First-principles data

Cs1 N2 Na1 Sn1 (space group P-4m2, no. 115)
functional: PBE
remark: doubtful: it includes the strain energy of another functional's geometry
formation energy from the elements: 0.41 eV atom⁻¹

Al4As3Sb (space group P3m1)
functional: PBE+D3
formation energy from the elements: -0.38 eV atom⁻¹

Al1 In1 Se3 (space group R32, no. 155)
functional: PBE
remark: doubtful
VRH shear modulus G: 23.51 GPa
modulus of elasticity (Hill average): 62.85 GPa
second-order elastic constant C11: 103.2 GPa
second-order elastic constant C12: 56.75 GPa
second-order elastic constant C13: 38.83 GPa
second-order elastic constant C33: 103.7 GPa

YRu4Al8 (space group I4/mmm), on the lattice of YFe4Al8
functional: RPBE
near-Fermi-level density of states (DOS, window half-width ≈ 0.4 eV): 0.659 states/eV per atom

InAlO3 (space group R32), +1.6% biaxial strain in the (11-20) plane
functional: PBEsol
mean atomic volume: 10.8 Å³ per atom

Ge1 N4 Si1 Sn1 (space group Pm, no. 6), under biaxial strain of -1.2% in the (100) plane
functional: PBEsol
unit cell dimension a: 8.149 Å
b lattice parameter: 3.080 Å
length of lattice vector c: 8.042 Å
mass density: 5.128 g/cm^3
average distance from each atom to its closest neighbor: 1.809 Å
min. Si–1NN distance: 1.715 Å

Co2AlSi2 (space group P-3m1), +1.12% shear strain between [11-20] and [0001]
functional: PBE
theoretical energy band gap: 0.00 eV

Al1 N4 Sc2 Y1 (space group I4/mmm, no. 139)
functional: PBEsol
VRH shear modulus G: 140.6 GPa
modulus of elasticity (Hill average): 342.1 GPa
second-order elastic constant C11: 355.0 GPa
second-order elastic constant C12: 91.93 GPa
second-order elastic constant C13: 123.9 GPa

Sc2ZnSi (space group P4/mmm)
functional: PBEsol
near-Fermi-level density of states (DOS, window half-width ≈ 0.2 eV): 0.679 states/eV per atom
average v_F: 2.914 10⁵ m/s

N6 Ti5 Zr1 (space group C2/m, no. 12), +1% [100] uniaxial strain
functional: PBEsol
maximum first-shell bond length around nitrogen: 2.204 Å
mean transverse normal strain: -0.251 %

TaMoS2Se2 (space group P3m1)
functional: AM05
remark: doubtful: it includes the strain energy of another functional's geometry
formation energy from the elements: -0.84 eV atom⁻¹

F2 Ge1 (space group Pnma, no. 62)
functional: LDA
remark: doubtful: it includes the strain energy of another functional's geometry
formation energy from the elements: -2.20 eV atom⁻¹
observed: F2 Ge1 (P212121): formation enthalpy -157.35 kcal/mol (298 K)

Si1 Sn1 (space group Pm-3m, no. 221)
functional: PBE
near-Fermi-level density of states (DOS, window half-width ≈ 0.2 eV): 0.558 states/eV per atom
average v_F: 13.55 10⁵ m/s
relative total energy (P2/c phase taken as zero): 184.2 meV per atom

Ta (space group Im-3m)
functional: EAM (force field)
relative total energy (P42/mnm phase taken as zero): -76.28 meV per atom

SrCu2Sb2 (space group P-3m1)
functional: LDA
near-Fermi-level density of states (DOS, window half-width ≈ 0.2 eV): 0.504 states/eV per atom

Ba1 K1 Nb1 O6 Ti1 (space group F-43m, no. 216)
functional: r2SCAN
unit cell dimension a: 7.995 Å
mass density: 5.371 g/cm^3
average distance from each atom to its closest neighbor: 2.161 Å

Mo2 S6 W1 (space group Cm, no. 8), under biaxial strain of +3% in the (001) plane
functional: vdW-DF2
remark: doubtful
effective mass of electrons: 0.59 m0

Sn2GePb (space group I212121)
functional: revPBE
mean atomic volume: 36.6 Å³ per atom

Nb1 P2 Ta1 (space group Imm2, no. 44)
functional: PET-OMAD-S (machine-learned potential)
mean atomic volume: 15.5 Å³ per atom

Pt2 Si3 V1 (space group Pmc21, no. 26)
functional: MACE-MPA-0 (machine-learned potential)
bulk modulus K: 173 GPa

Al2 As1 Sb1 (space group Ima2, no. 46)
functional: SevenNet-0 (machine-learned potential)
formation energy from the elements: -0.32 eV atom⁻¹

Ge1 Se1, atomically thin sheet, strained +1.5% along both in-plane axes
functional: HSE06@PBE
theoretical minimum vertical band gap: 1.377 eV

Nb2 Pt1 Se8 Sn1 (space group P3m1, no. 156)
functional: rev-vdW-DF2
formation energy from the elements: -0.56 eV atom⁻¹

Re1 S1 Te1 (space group P-6m2, no. 187)
functional: r2SCAN+rVV10
formation energy from the elements: -0.06 eV atom⁻¹

WReTe4 (space group P21/m), at 6 GPa
functional: vdW-DF-cx
theoretical energy band gap: 0.00 eV

GaTaSe4 (space group P2/m), +3% uniaxial strain along [001], other dimensions held
functional: PBE+D3(BJ)
theoretical energy band gap: 0.00 eV

C5 Ge1 Si4 (space group R3m, no. 160), P = 3 GPa
functional: GFN1-xTB (tight binding)
remark: doubtful: it relaxed to a cell whose proportions differ from the given one's by over 8%
near-Fermi-level density of states (DOS, window half-width ≈ 0.2 eV): 0.269 states/eV per atom

Pt3 Ru5 (space group P-6m2, no. 187), +2% biaxial strain parallel to (0001), zero out-of-plane strain
functional: r2SCAN
near-Fermi-level density of states (DOS, window half-width ≈ 0.2 eV): 1.147 states/eV per atom
strain energy E_s: 23.83 meV per atom
average of the two in-plane principal stresses (tension taken as positive): 12.76 GPa

Cu1 Ge1 S1 Te1 (space group R3m, no. 160)
functional: PBEsol
formation energy from the elements: -0.09 eV atom⁻¹

Al1 N2 Y1 (space group P3m1, no. 156)
functional: GW (G0W0 from PBE)
theoretical energy band gap: 2.50 eV

Co2 Mo1 Ta1 (space group Cmmm, no. 65)
functional: PBE
remark: doubtful: the k-mesh, or the interpolation on it, may be too coarse
near-Fermi-level density of states (DOS, window half-width ≈ 0.2 eV): 0.975 states/eV per atom
average v_F: 3.766 10⁵ m/s

Ga2 Lu1 Pt1 (space group P4/mmm, no. 123)
functional: PBEsol
formation energy from the elements: -0.70 eV atom⁻¹